cubic ordered Nb0.75Ta0.25 [Fm-3m]; DFT-r2SCAN; crystal density: 10.58 g cm⁻³; mean nearest-neighbour (NN) spacing: 2.861 Å; cell length a: 6.608 Å; avg. NN distance at the Ta site (8 neighbors): 2.861 Å
tetragonal HfRu2As2 [I4/mmm]; DFT-r2SCAN; crystal density: 10.80 g cm⁻³; mean nearest-neighbour (NN) spacing: 2.533 Å; cell length a: 4.094 Å; c lattice constant: 9.730 Å; avg. NN distance at the As site (5 neighbors): 2.392 Å
cubic MoFeCoPb [F-43m]; DFT-r2SCAN; crystal density: 11.79 g cm⁻³; mean nearest-neighbour (NN) spacing: 2.674 Å; cell length a: 6.175 Å; avg. NN distance at the Mo site (8 neighbors): 2.674 Å
monoclinic In2Al2N3Sb [Pm]; DFT-r2SCAN; crystal density: 5.586 g cm⁻³; mean nearest-neighbour (NN) spacing: 2.042 Å; cell length a: 5.881 Å; cell parameter along the b axis: 3.514 Å; c lattice constant: 6.437 Å; β (conventional cell): 91.01 °
orthorhombic Au2Pt [Immm]; DFT-r2SCAN; crystal density: 19.52 g cm⁻³; mean nearest-neighbour (NN) spacing: 2.847 Å; cell length a: 2.865 Å; cell parameter along the b axis: 4.063 Å; c lattice constant: 8.607 Å; avg. NN distance at the Au site (12 neighbors): 2.871 Å
trigonal Sr3FeNb2O9 [P-3m1]; DFT-PBEsol; crystal density: 5.668 g cm⁻³; mean nearest-neighbour (NN) spacing: 2.132 Å; cell length a: 5.632 Å; c lattice constant: 6.917 Å; avg. NN distance at the Sr site (12 neighbors): 2.819 Å
cubic Zn3Al [Pm-3m]; DFT-r2SCAN; crystal density: 6.235 g cm⁻³; mean nearest-neighbour (NN) spacing: 2.759 Å; cell length a: 3.902 Å; first-shell ⟨d⟩ at the Zn site: 2.819 Å
rhombohedral LiZnSH [R-3m]; DFT-r2SCAN; crystal density: 3.005 g cm⁻³; mean nearest-neighbour (NN) spacing: 2.007 Å; cell length a: 3.677 Å; c lattice constant: 29.84 Å; avg. NN distance at the Li site (6 neighbors): 2.466 Å
tetragonal Rb [I4/mmm]; DFT-r2SCAN; crystal density: 1.501 g cm⁻³; mean nearest-neighbour (NN) spacing: 4.971 Å; c lattice constant: 5.645 Å; minimum nearest-neighbour distance for Rb: 4.971 Å [lab value: Rb (Im-3m): density 1.532 g/cm³ (at STP)]
tetragonal Ca6Mg2Cu3Ag [I4mm]; DFT-r2SCAN; crystal density: 3.174 g cm⁻³; mean nearest-neighbour (NN) spacing: 3.152 Å; cell length a: 5.043 Å; c lattice constant: 24.17 Å; average distance from Ag to its 8 nearest neighbors: 3.119 Å; average distance from Cu to its 8 nearest neighbors: 3.088 Å
zinc-blende BeSe, +1.6% biaxial strain in the (110) plane; DFT-r2SCAN; crystal density: 4.132 g cm⁻³; mean nearest-neighbour (NN) spacing: 2.245 Å; minimum first-shell coordination distance d_min of Se: 2.245 Å; longest Se–neighbour distance in the first coordination sphere: 2.267 Å; ε_zz (z normal to the (110) plane): -0.697 % [lab value: unstrained BeSe (sphalerite, F-43m): density 4.315 g/cm³]
SnGe2 [Pnnm]; DFT-r2SCAN; crystal density: 6.249 g cm⁻³; mean nearest-neighbour (NN) spacing: 2.590 Å; cell length a: 6.283 Å; cell parameter along the b axis: 7.058 Å; c lattice constant: 3.163 Å; avg. NN distance at the Sn site (6 neighbors): 2.862 Å
cubic CaLaIr2 [Fm-3m]; DFT-r2SCAN; crystal density: 11.00 g cm⁻³; mean nearest-neighbour (NN) spacing: 3.023 Å; cell length a: 6.981 Å; avg. NN distance at the Ir site (8 neighbors): 3.023 Å
HfTi2NbN4 [Pmm2]; DFT-r2SCAN; crystal density: 8.475 g cm⁻³; mean nearest-neighbour (NN) spacing: 2.168 Å; cell length a: 3.000 Å; cell parameter along the b axis: 5.317 Å; c lattice constant: 5.198 Å; avg. NN distance at the Ti site (6 neighbors): 2.184 Å
CaS2 [Immm]; DFT-HSE06; crystal density: 2.452 g cm⁻³; mean nearest-neighbour (NN) spacing: 2.369 Å; cell length a: 5.071 Å; cell parameter along the b axis: 5.093 Å; c lattice constant: 5.465 Å; avg. NN distance at the Ca site (8 neighbors): 2.936 Å
cubic Rb2NaScCl6 [Fm-3m]; DFT-HSE06; crystal density: 2.627 g cm⁻³; mean nearest-neighbour (NN) spacing: 2.753 Å; cell length a: 10.45 Å; avg. NN distance at the Sc site (6 neighbors): 2.484 Å [lab value: a = 10.364 Å (elpasolite (cubic K2NaAlF6 type), powder X-ray diffraction)]